Calculated properties

crystal	space group	case	functional	cubic anharmonic force as a percentage of the harmonic force at classical thermal displacements	percentage of the inverse lifetime of heat-carrying phonons due to four-phonon collisions	percent of lattice heat conduction due to interband phonon tunneling
rhombohedral Se1 Te1 Zn2	R3m	at 600 kelvin	r2SCAN+rVV10	29	28	2
hexagonal Ba3 O9 Sb2 Zn1	P6_3/mmc	at 600 kelvin	r2SCAN	23	32	46